* CH3C(C)C(CH2)CH2 adsorbed on the Ru (10-15) facet: rev-vdW-DF2 net atoms-in-molecules (AIM) charge of the adsorbate -0.82 e, adsorbate-induced work function change, one adsorbate per 1.35 nm² -0.40 eV, maximum harmonic vibrational wavenumber of the adsorbate 3096 1/cm
* H2 adsorbed on Rh(111) precovered with 3.0 PF3 per nm², 1.01 nm² cell: rev-vdW-DF2 (remark: it may split as it lands) net atoms-in-molecules (AIM) charge of the adsorbate 0.03 e, change in work function due to adsorption -0.14 eV, maximum harmonic vibrational wavenumber of the adsorbate 2201 1/cm
* Al(dmap)I adsorbed on Al/Ni-terminated NiAl(110), dmap: 1-dimethylamino-2-propoxide: rev-vdW-DF2 net atoms-in-molecules (AIM) charge of the adsorbate 0.27 e, adsorbate-induced work function change, one adsorbate per 0.94 nm² -1.55 eV, maximum harmonic vibrational wavenumber of the adsorbate 3051 1/cm
* Zn(iPr)2 adsorbed on hydroxylated α-Al2O3(0001), with 15.3 bridging OH per nm², coverage 0.73 per nm², intact: r²SCAN+rVV10 net QTAIM charge of the adsorbate -0.03 e, ΔE_vac on adsorption 0.60 eV
* Co(PF3)3 adsorbate on CoSi2(111), Si-terminated: rev-vdW-DF2 net atoms-in-molecules (AIM) charge of the adsorbate -0.27 e, adsorbate-induced work function change, one adsorbate per 1.49 nm² 0.25 eV, maximum harmonic vibrational wavenumber of the adsorbate 856 1/cm
* OH adsorbed on aminated monoclinic HfO2(001), with 3.8 bridging NH2 and 3.8 bridging OH per nm², coverage 0.95 per nm², intact: r²SCAN+rVV10 (remark: the surface is metastable, as it has a lower form) net QTAIM charge of the adsorbate -0.51 e, ΔE_vac on adsorption -0.01 eV, modulus of the adsorbate's Hirshfeld-projected spin magnetic moment 0.32 μB
* PCl3 adsorbed on bare RuAl(110), coverage 1.00 per nm², intact: r²SCAN+rVV10 (remark: at best metastable, as a reacted form is lower in r2SCAN+rVV10) net QTAIM charge of the adsorbate -0.27 e, adsorbate-induced work function change 0.14 eV
* SiH3(NMe2) adsorbed on fluorinated rutile SnO2(110), with 4.7 terminal F and 4.7 bridging F per nm², coverage 0.78 per nm², intact: r²SCAN+rVV10 (remark: the gap nearly closes, so it's sensitive to the cell and method; at best metastable, as a reacted form is lower in r2SCAN+rVV10) net QTAIM charge of the adsorbate 0.71 e, ΔE_vac on adsorption -2.34 eV, modulus of the adsorbate's Hirshfeld-projected spin magnetic moment 0.70 μB
* Co/Si-terminated CoSi(100) with adsorbed CNC(CH2)NC: rev-vdW-DF2 net atoms-in-molecules (AIM) charge of the adsorbate -0.46 e, adsorbate-induced work function change, one adsorbate per 1.17 nm² -0.38 eV, maximum harmonic vibrational wavenumber of the adsorbate 3202 1/cm
* SiMe2(NMe2)2 adsorbed on bare Cu(111), coverage 1.14 per nm², intact: r²SCAN+rVV10 net QTAIM charge of the adsorbate 0.01 e, adsorbate-induced work function change -1.92 eV
* clean beta-phase Ga2O3(010) substrate after SiH2Cl2 adsorption, coverage 0.73 per nm², intact: r²SCAN+rVV10 (remark: the surface is metastable, as it has a lower form; at best metastable, as a reacted form is lower in r2SCAN+rVV10) net QTAIM charge of the adsorbate 0.24 e, ΔE_vac on adsorption -0.12 eV
* Cu(CF3C(O)CC(CF3)O)(cod) adsorbed on Al-terminated θ-CuAl2(001), cod: 1,5-cyclooctadiene: rev-vdW-DF2 (remark: some starts fell apart, so it may be short-lived) net atoms-in-molecules (AIM) charge of the adsorbate -5.65 e, adsorbate-induced work function change, one adsorbate per 1.83 nm² 0.19 eV, maximum harmonic vibrational wavenumber of the adsorbate 3037 1/cm
* CH3N(CH2)CH2 adsorbed on the Ni (111) facet: rev-vdW-DF2 net atoms-in-molecules (AIM) charge of the adsorbate -0.27 e, adsorbate-induced work function change, one adsorbate per 0.85 nm² -1.24 eV, maximum harmonic vibrational wavenumber of the adsorbate 3031 1/cm
* WO(C2H4)F3 adsorbed on the W (110) facet: rev-vdW-DF2 net atoms-in-molecules (AIM) charge of the adsorbate -1.89 e, adsorbate-induced work function change, one adsorbate per 1.14 nm² 0.42 eV, maximum harmonic vibrational wavenumber of the adsorbate 2995 1/cm
* CH3C(O)O adsorbed on the Mo (110) facet: rev-vdW-DF2 net atoms-in-molecules (AIM) charge of the adsorbate -1.26 e, adsorbate-induced work function change, one adsorbate per 1.12 nm² -0.30 eV, maximum harmonic vibrational wavenumber of the adsorbate 3049 1/cm
* BN adsorbed on the Ir (111) facet: rev-vdW-DF2 net atoms-in-molecules (AIM) charge of the adsorbate -0.40 e, adsorbate-induced work function change, one adsorbate per 1.03 nm² -0.06 eV, maximum harmonic vibrational wavenumber of the adsorbate 1087 1/cm
* SiMe4 adsorbed on Si(110), with one H on each top Si atom, coverage 0.80 per nm², intact: r²SCAN+rVV10 net QTAIM charge of the adsorbate -0.01 e, ΔE_vac on adsorption -0.03 eV
* HexSH adsorbed on TiN(111), with a full layer of O in the places of the next N, and H on one O in three, coverage 0.62 per nm², intact: r²SCAN+rVV10 (remark: an idealized termination) net QTAIM charge of the adsorbate 0.07 e, adsorbate-induced work function change -0.20 eV
* CH2N(C)CH2 adsorbed on Ni-terminated δ-Ni2Si(100) (axes b < a < c): rev-vdW-DF2 net atoms-in-molecules (AIM) charge of the adsorbate -1.72 e, adsorbate-induced work function change, one adsorbate per 1.05 nm² -0.53 eV, maximum harmonic vibrational wavenumber of the adsorbate 3007 1/cm
* SiCl3 on a C54 TiSi2(131) surface terminated by both Si and Ti atoms (indexed with a < b < c): rev-vdW-DF2 (remark: some starts fell apart, so it may be short-lived) net atoms-in-molecules (AIM) charge of the adsorbate -0.81 e, adsorbate-induced work function change, one adsorbate per 1.11 nm² 0.51 eV, maximum harmonic vibrational wavenumber of the adsorbate 496 1/cm
* Ta((CH3)3CN)(N(CH3)2)3(NH) adsorbed on N-terminated ε-TaN(10-11): rev-vdW-DF2 net atoms-in-molecules (AIM) charge of the adsorbate -1.13 e, adsorbate-induced work function change, one adsorbate per 1.96 nm² -0.54 eV, maximum harmonic vibrational wavenumber of the adsorbate 3357 1/cm
* monatomic chlorine adsorbed on the (111) facet of NiSi terminated by both Ni and Si after uptake of 10.4 oxygen adatoms per square nanometer, 1.16 nm² cell: rev-vdW-DF2 (remark: the surface itself rearranges; the layer rearranges into a lower form than its reference; an adsorbed state may be short-lived; the layer has a lower arrangement that the search missed; the search may have missed a lower arrangement of the layer; may include a further rebuilding of the surface) net atoms-in-molecules (AIM) charge of the adsorbate -0.71 e, change in work function due to adsorption 0.31 eV, maximum harmonic vibrational wavenumber of the adsorbate 339 1/cm
* Si(nPr)Cl3 adsorbed on bare monoclinic WO3(001), coverage 0.92 per nm², intact: r²SCAN+rVV10 (remark: at best metastable, as a reacted form is lower in r2SCAN+rVV10) net QTAIM charge of the adsorbate 0.08 e, ΔE_vac on adsorption -0.33 eV
* Hf(OiPr)4 adsorbed on β-Si3N4(0001) with 6.0 NH2 and 6.0 NH per nm², coverage 0.67 per nm², intact: r²SCAN+rVV10 net QTAIM charge of the adsorbate -0.06 e, ΔE_vac on adsorption 0.24 eV
* SiH2 adsorbed on silanol-terminated α-cristobalite SiO2(101), 4.9 single (non-geminal) silanols per nm², coverage 0.61 per nm², intact: r²SCAN+rVV10 (remark: at best metastable, as a reacted form is lower in r2SCAN+rVV10) net QTAIM charge of the adsorbate 0.14 e, ΔE_vac on adsorption 0.21 eV
* CCC adsorbed on Si-terminated MnP-type RhSi(011) (axes b < a < c): rev-vdW-DF2 net atoms-in-molecules (AIM) charge of the adsorbate -1.83 e, adsorbate-induced work function change, one adsorbate per 1.58 nm² 0.14 eV, maximum harmonic vibrational wavenumber of the adsorbate 1676 1/cm
* HfCl4 adsorbed on bare GaSb(110), coverage 0.63 per nm², intact: r²SCAN+rVV10 net QTAIM charge of the adsorbate -0.18 e, ΔE_vac on adsorption 0.26 eV
* Al/Rh-terminated RhAl(110) with adsorbed Rh(C2H5)F3: rev-vdW-DF2 net atoms-in-molecules (AIM) charge of the adsorbate -1.92 e, adsorbate-induced work function change, one adsorbate per 1.01 nm² -0.07 eV, maximum harmonic vibrational wavenumber of the adsorbate 3015 1/cm
* star-C4 adsorbed on Si-terminated NbSi2(10-12), star-C4: three bare carbon atoms around a fourth: rev-vdW-DF2 net atoms-in-molecules (AIM) charge of the adsorbate -4.49 e, adsorbate-induced work function change, one adsorbate per 1.53 nm² -0.01 eV, maximum harmonic vibrational wavenumber of the adsorbate 1225 1/cm
* Hf/N-terminated HfN(100) with adsorbed CH3N(CH3)NH: rev-vdW-DF2 (remark: the program warned about an electronic state) net atoms-in-molecules (AIM) charge of the adsorbate -0.69 e, adsorbate-induced work function change, one adsorbate per 1.03 nm² -0.37 eV, maximum harmonic vibrational wavenumber of the adsorbate 3311 1/cm
* EtSH adsorbed on hydroxylated monoclinic ZrO2(-111), with 4.5 bridging OH per nm², coverage 0.75 per nm², intact: r²SCAN+rVV10 (remark: at best metastable, as a reacted form is lower in r2SCAN+rVV10) net QTAIM charge of the adsorbate 0.03 e, ΔE_vac on adsorption -0.25 eV
* H2S on defective single-layer MoS2 (unsupported), with 1 in 16 S sites of the top S layer vacant, coverage 0.72 per nm², intact: r²SCAN+rVV10 net QTAIM charge of the adsorbate -0.25 e, ΔE_vac on adsorption -0.25 eV